Calculated properties

Q: What does DFT (PBEsol) give for Fe1 Si1 Ti1 in Pnma?
A: The bulk modulus B_0 is 197 GPa.

Q: What does HISS give for Ca1 H4 Pt1(001) surface in Immm (10.2 Å thick) (remark: doubtful: it includes the strain energy of another functional's geometry)?
A: The surface formation energy is 0.19 J m⁻².

Q: What does HISS give for the (010) surface of PbClBr in Pnma (9.1 Å film) (remark: doubtful: it includes the strain energy of another functional's geometry)?
A: The surface formation energy is 0.09 J m⁻².

Task: estimate the r2SCANh result for Sc substituting for Ba (site 2 of 2) in Ba3W2O9 in R-3m (1 in 6) (remark: doubtful).
Answer: total spin moment per cell 1 Bohr magnetons

Q: What does r2SCAN meta-GGA give for K2 O4 P1 Tl1(100) surface in Imm2 (14.2 Å thick)?
A: The surface formation energy is 0.48 J m⁻².

Q: What does PBEsol+D3(BJ) give for CaAg2GeS4 in I222 (remark: doubtful: it includes the strain energy of another functional's geometry)?
A: The heat of formation is -0.75 eV atom⁻¹.

Task: estimate the r2SCAN meta-GGA result for CdHg2Se3 in Cc.
Answer: heat of formation -0.41 eV atom⁻¹

Task: estimate the DFT (PBEsol) result for the neutral point defect V_La (site 2 of 2) in Ge1 La2 Mo1 O8 in I4̄ (24 atoms per supercell).
Answer: total spin moment per cell 3 Bohr magnetons and largest atomic spin magnetic moment 0.525 Bohr magnetons

Q: What does DFT (PBEsol) give for FeB-type hafnium monosilicide(001) surface (5.2 Å thick)?
A: The calculated bandgap energy is 0.00 eV.

Task: estimate the DFT-LDA result for F1 Nb1 O3 Rb2(100) surface in I4mm (6.0 Å thick).
Answer: IP 4.19 eV

Q: What does r2SCAN meta-GGA give for P substituting for Se (site 3 of 5) in TiSn4S5Se5 in P3m1 (1 in 15) (remark: doubtful: it includes the strain energy of another functional's geometry)?
A: The energy of substitution is 2.12 eV.

Task: estimate the MS1 result for Hf2TaRu in P4/mmm.
Answer: DOS near E_F (about ±0.2 eV) 0.864 states/eV per atom and Fermi velocity averaged over the Fermi surface 4.547 10⁵ m/s

Q: What does r2SCAN+D4+SOC give for the (100) surface of BaAlSiF in P4/nmm (16.8 Å film)?
A: The surface formation energy is 0.82 J m⁻².

Task: estimate the HSE06 hybrid DFT result for a neutral Sc-on-Y antisite (site 2 of 4) in Y4ScSe7 in Cm (36-atom cell).
Answer: DOS near E_F (about ±0.4 eV) 0.146 states/eV per atom

Q: What does r2SCAN meta-GGA give for the neutral point defect V_Ni (site 4 of 4) in Cu1 Ni9 Si2 in P4/mmm (48 atoms per supercell)?
A: The DOS near E_F (about ±0.4 eV) is 0.788 states/eV per atom, the spin polarisation near the Fermi level is -44.17 %, the total spin moment per cell is 10.59 Bohr magnetons and the largest atomic spin magnetic moment is 0.619 Bohr magnetons.

Q: What does DFT (PBEsol) give for the (101̄0) facet of RbFeMo₂O₈ (rubidium iron molybdate) in P3̄ (14.8 Å thick) (remark: not the ground state)?
A: The largest atomic spin magnetic moment is 3.875 Bohr magnetons.